Q: What does r²SCAN give for interstitial Ar in diamond cubic Si (Fd-3m) (neutral)?
A: The isotropic on-site force constant of Ar is 10.2 eV/Å².

Task: estimate the transition-state theory on HSE06-D3(BJ)//r²SCAN+rVV10 with a ωB97M-V cluster correction result for the reaction O-SiH(NMe2)2* + NH2 → O-Si(NMe2)2* + NH3 (hydrogen abstraction by a radical; following O-H* + SiH(NMe2)3 → O-SiH(NMe2)2* + HNMe2; the grafted Si is bonded to one O of the surface) on α-cristobalite SiO₂(101) surface with 4.9 single silanol groups/nm² (A_cell = 1.63 nm²) (remark: not checked against measurements; depends by tenths of an eV on whether the radical is hydrogen-bonded; depends on whether the radical takes a hydrogen bond).
Answer: log10(r/s⁻¹) per free site from the gas at 1 Torr and 100 °C 3.3, log10(r/s⁻¹) per free site from the gas at 1 Torr and 200 °C 3.1, log10(r/s⁻¹) per free site from the gas at 1 Torr and 300 °C 2.9, log10(r/s⁻¹) per free site from the gas at 1 Torr and 400 °C 2.9, log10(k_f/s⁻¹) at 100 °C starting from the adsorbed pre-reaction complex 10.1 and log10(k_f/s⁻¹) at 200 °C starting from the adsorbed pre-reaction complex 10.6

Task: estimate the RPBE//rev-vdW-DF2 result for MoO₂F₂* dissociation to MoOF₂* + O* at the (110) surface of molybdenum (remark: it probably has a faster way to split).
Answer: activation barrier relative to the adsorbed reactant 0.19 eV and energy of the activated complex relative to the reactant in the gas phase -2.32 eV

Task: estimate the r²SCAN on r²SCAN+rVV10 geometries result for an N atom (in H7NSi3; bonded to 3 Si, and to Si of the surface) of reacted trisilylamine (split into H7NSi3 (on Co and Si), H (on Co) and H (on Co and Si)) on clean CoSi₂(111) surface with Si–Co–Si trilayer termination (adsorption density 0.91 nm⁻²) (remark: other products may be lower).
Answer: Q_Bader of N (ground state) -2.36 e, Bader atomic charge q(N) in the core-hole final state, hole charge counted -1.82 e and gain in QTAIM electron population of the adsorbate due to the core hole (exaggerates the charge transfer) 0.69

Q: What does PBEsol give for orthorhombic Sr₂Pt₂Cd (Immm, orthorhombic) (r²SCAN geometry, a < b < c setting)?
A: The Sharvin conductance per unit area through the (001) plane is 0.321 ×10¹⁵ S/m², the Sharvin conductance per unit area through the (100) plane is 0.499 ×10¹⁵ S/m², the Sharvin conductance per unit area through the (010) plane is 0.492 ×10¹⁵ S/m², the Sharvin conductance per unit area through the (110) plane is 0.513 ×10¹⁵ S/m², the Sharvin conductance per unit area through the (101) plane is 0.493 ×10¹⁵ S/m² and the Sharvin conductance per unit area through the (011) plane is 0.467 ×10¹⁵ S/m².

Q: What does HSEsol give for an Y atom occupying an In lattice site (Y_{In}) in bixbyite In₂O₃ (most favourable atomic arrangement for each defect charge) (remark: the supercell may bias an open shell's anisotropy; not checked against measurements)?
A: The (dE_f/dε_∥)_min over orientations, (001) biaxial strain, tension positive, q = +1, E_F = E_VBM is -102 meV/%, the largest (most positive) strain derivative of the formation energy among defect orientations, (001) biaxial tension, charge state +1, Fermi level at the valence band maximum is -2 meV/%, the lowest slope of formation energy vs. tensile strain among defect orientations, uniaxial stress along [110], charge +1, Fermi level at the valence band maximum is -39 meV/% and the max. dE_f/dε over orientations (uniaxial stress ∥ [110], tensile ε > 0, q = +1, E_F = E_VBM) is 38 meV/%.

Task: estimate the r²SCAN with HSE06 band edges result for Ti on C's site in C (Fd-3m) (remark: such peaks were too low in GaN; this method missed its lab check on levels).
Answer: peak emission energy E_em for hole capture at charge -1 (if radiative) 4.07 eV

Task: estimate the HSE06-D3(BJ) on r²SCAN+rVV10 geometries result for a bilayer of WSSe (Se-W-S from the bottom) on MoSe2 in AbA AbA stacking (site order bottom to top, uppercase = anion, coherently strained layers) (remark: not checked against measurements).
Answer: out-of-plane potential difference (top minus bottom, in vacuum) -719.2 mV

Q: What does r²SCAN give for the vacancy-O pair (V_{Si}–O_{N}) in sinoite (Si₂N₂O) (charge -3, atom: O with 2 Si at 1.60 Å, part of the defect)?
A: The QTAIM atomic charge of O in the ground state is -1.63 e and the defect-induced change in the Bader charge on oxygen is 0.01 e.

Q: What does LDA give for Y-doped wurtzite AlN with Y on 8.33% of cation sites, filling adjacent (0001) planes one after another (relaxed lattice, Al₄₄Y₄N₄₈ simulation cell) (remark: the same calculation in HSE06 missed its lab check)?
A: The theoretical VBM–CBM gap (counting any defect levels) is 3.35 eV.

Task: estimate the harmonic transition-state theory on optB88-vdW//rev-vdW-DF2 result for AlCl₂F* → AlCl₂* + F* on Al/Rh-terminated RhAl(110) (remark: the same calculation in rev-vdW-DF2 missed its lab check on barriers).
Answer: log10 k_fwd (s⁻¹) at 200 °C 5.8, log10 k_fwd (s⁻¹) at 300 °C 7.1, log10 k_fwd (s⁻¹) at 400 °C 8.1, base-10 logarithm of the per-site reverse rate constant in s⁻¹ at 300 °C and unit coverages 11.1 and log10 of the reactive sticking probability at 300 °C 0.0

Q: What does r²SCAN+rVV10 give for a surface Hf atom (bonded to 6 O, and to Cl of the adsorbate; 1.4 Å below the adsorbate-free surface's top heavy atom; one of 3 alike) beside the adsorbed product of the step HfCl4 → HfCl3* + Cl* on pristine (1̄11) facet of m-HfO₂ (adsorption density 0.76 nm⁻²) (remark: the product may have lower forms)?
A: The length of the shortest hafnium–oxygen bond is 2.08 angstrom, the largest bonded Hf–O distance is 2.15 angstrom and the r(Hf_surf–Cl_ads) is 2.77 angstrom.

Task: estimate the DD-PBE0 on HSE06 geometries result for an interstitial Ta atom (Taᵢ) in beta-Si₃N₄ (P6₃/m, hexagonal) (charge +3, spin 1, about S6 symmetry, nucleus: Ta with 6 N at 2.34 Å, part of the defect and with the most spin) (remark: transition-metal guests' couplings missed their lab check; much of the isotropic part may be the PAW potential's error; the PAW potential made test molecules' isotropic parts too large; the orbital term is left out, and may be large; the isotropic part lacks core polarization).
Answer: isotropic hyperfine coupling constant of ¹⁸¹Ta -521 MHz

Task: estimate the scalar-relativistic r²SCAN result for the Ca + Hf system (two neutral atoms in free space) (lowest unrestricted SCF solution located).
Answer: 2M_S at R = 0.3 Å 2, 2M_S at R = 0.35 Å 2, 2M_S at R = 0.4 Å 2, 2M_S at R = 0.45 Å 2, 2M_S at R = 0.5 Å 2 and 2M_S at R = 0.6 Å 2

Q: What does r²SCAN give for an O atom (bonded to 1 In, 1 Ga and 2 Zn; 3.45 Å from the defect) at interstitial H (charge +1; as a hydroxyl; nearest metals Ga at 2.3 Å, Ga at 2.7 Å, Zn at 2.7 Å, In at 2.8 Å and Zn at 3.0 Å) in amorphous InGaZnO4 (cooled at 270 K/ps) (remark: not checked against measurements; a learned potential made the glass; without the cell's charged background, about 0.2 eV higher per unit of positive charge; with the core hole its sign may differ)?
A: The O 1s XPS binding energy shift (initial-state approximation) referenced to the mean of all O sites in the defect-free film is 0.01 eV and the ΔE_B(O 1s, initial state) with respect to the same site in the defect-free cell is 0.06 eV.

Task: estimate the optB88-vdW//rev-vdW-DF2 result for CH₂CCH* → CH₂* + CHC* over the Si-terminated (011) facet of IrSi (b < a < c) (remark: the same calculation in rev-vdW-DF2 missed its lab check).
Answer: activation barrier relative to the adsorbed reactant 1.28 eV

Q: What does RPBE on rescaled r²SCAN geometries give for the Ti-B pair (Ti on Cu's site and interstitial B) in Cu (Fm-3m) (108-site supercell) (remark: not checked against measurements; the lone B has another site of nearly the same energy)?
A: The binding energy (most stable structure identified, positive for attraction and negative for repulsion) is 0.244 eV.

Task: estimate the r²SCAN+rVV10 result for monoclinic (P21/c) ZrO2 with Ga on 6.25% of the cation sites and compensating vacancies on 1.56% of the O sites (clamped to the polar phase's (001) plane at 0% biaxial strain, in its own lowest orientation, one quasi-random Zr30Ga2O63 cell).
Answer: CN_eff(Ga) 5.2, average length of bonds to Ga 1.990 angstrom, CN_eff(Zr) 6.6, average length of bonds to Zr 2.135 angstrom, CN_eff(O) 3.4 and average length of bonds to O 2.127 angstrom

Q: What does PBEsol on rescaled r²SCAN geometries give for an isolated 0.92 nm thick (111) slab of tetragonal TiAl (P4/mmm, tetragonal) (hkl in the 4-atom cell basis, number of atomic layers = 4) (remark: not checked against measurements)?
A: The formation energy per atom relative to the parent bulk crystal at 0 K is 0.408 eV per atom and the surface excess energy based on nominal area at 0 K is 1.91 J/m^2.

Q: What does PBEsol give for GaN in the flat-layer P6_3/mmc-type hexagonal structure (planarity imposed), 58.3% of cation sites occupied by Sc (fully relaxed Sc₂₈Ga₂₀N₄₈ supercell, one special quasi-random structure)?
A: The lattice constant a is 3.550 angstrom and the unit-cell edge c is 4.482 angstrom.

Q: What does scalar-relativistic r²SCAN give for the Hf + Ir system (two neutral atoms in free space) (lowest unrestricted SCF solution located)?
A: The 2M_S at R = 0.45 Å is 1, the 2M_S at R = 0.5 Å is 1, the 2M_S at R = 0.7 Å is 3, the 2M_S at R = 0.8 Å is 3, the 2M_S at R = 0.9 Å is 3 and the 2M_S at R = 1 Å is 1.

Q: What does HSE06 give for an interstitial Cr atom (Crᵢ) in corundum (Al₂O₃) (remark: a lower state may be missing; the guest may have taken a host atom's site; a further charge may be stable; the carriers may be the host's own; a charge may not be stable; this method missed its lab check)?
A: The highest thermodynamically stable charge state is 4 e.

Q: What does HSE06 give for a Si atom (bonded to 4 Si at 2.38 to 2.54 Å; 1.4 Å from the defect's centre; 0.3 Å into the Si0.75Ge0.25 from the interface) at an O vacancy (charge 0; 0.9 Å into the amorphous SiO2 from the interface) in a stack of SiO2 on Si0.75Ge0.25(110) strained to Si (remark: one small model of the interface)?
A: The q_IAO(Si) in the ground state is -0.13 e.

Q: What does r²SCAN with HSE06 band edges give for a Ta atom occupying a Mg lattice site (Ta_{Mg}) in tetragonal MgF₂ (remark: spin-orbit coupling matters here, and is left out; less sure for a partly filled d or f shell; the host's gap may be too narrow)?
A: The (1+/0) charge transition level above the VBM is 7.21 eV and the (1+/0) charge transition level below the CBM is 2.25 eV.